Crystal, Symmetry, Method, Result
SrScPt₂Ga₄, "Amm2, orthorhombic", DFT (r2SCAN), C11 113 GPa; C12 100 GPa; C13 50.7 GPa; C22 178 GPa; C23 74.4 GPa; C33 125 GPa
Rb₂NaAmCl₆, "C2/m, monoclinic", r2SCAN+rVV10 shifted to the HSE06 gap, zero-frequency electronic refractive index 1.61; clamped-ion dielectric permittivity ε(∞) 2.60; n(589 nm) 1.63; birefringence Δn at long wavelengths 0.016; double refraction for 589 nm light 0.017; reciprocal dispersive power 47
C₁₆H₂₈N₂O₄, "P-1, triclinic", r2SCAN+rVV10, C24 -3.1 GPa; C25 -1.0 GPa; C26 -0.6 GPa; C34 1.5 GPa; C35 0.7 GPa; C36 2.3 GPa
Pd₅HgSe, "P4/mmm, tetragonal", DFT (r2SCAN), modulus of rigidity (G) 43.4 GPa; Young's modulus 118 GPa; Poisson's ratio σ 0.36; D_calc 11.6 g/cc; bulk modulus −V(∂P/∂V) 146 GPa; universal elastic anisotropy (A_U) 0.28